## Lu3AlO6 (space group R-3), (12-32) surface
r²SCAN results
surface energy per unit area: 1.63 J/m²

## ordered Zr0.5Ti0.5B2 (10-12) (space group P6/mmm)
r2SCAN+rVV10 results
surface energy per unit area: 3.35 J/m²

## Sb4Te5Se (space group Cm), (20-1) surface
r2SCAN+rVV10 results
surface energy per unit area: 0.33 J/m²

## AgCuCdSnSe4 (space group I-4), (103) surface
r2SCAN+rVV10 results
surface energy per unit area: 0.56 J/m²

## Sc2FeIr5B2 (110) (space group P4/mbm)
r²SCAN results
surface energy per unit area: 2.50 J/m²

## Sc4ZrN4 (space group I4/m), (310) surface
r²SCAN results
surface energy per unit area: 1.48 J/m²

## Sn4OF6 (021) (space group P2_12_12_1)
r²SCAN results
remark: perhaps lowered by a distortion
surface energy per unit area: 0.18 J/m²

## CaNi2P2 (space group I4/mmm), (001) surface, no spin
r²SCAN results
surface energy per unit area: 1.20 J/m²